DFT results

Calculations on the recoil ejection of SiH from the surface of clean Si(100)-p(2×2) buckled-dimer surface after addition of 1.7 H atoms per nm² (single trajectory, recoil energy 9.505 eV, whole SiH group kicked along the outward surface normal, 3 Si–Si bonds to the surface, group's Si atom 1.38 Å below the topmost atom, 1.18 nm² cell, 0 K) with r2SCAN molecular dynamics yield a local moment μ(SiH) (within atomic spheres, t = 74.69 fs) of 0.19 μ_B, a local moment μ(SiH) (within atomic spheres, t = 94.27 fs) of 0.24 μ_B, a local moment μ(SiH) (within atomic spheres, t = 114.07 fs) of 0.27 μ_B and a local moment μ(SiH) (within atomic spheres, t = 131.67 fs) of 0.28 μ_B.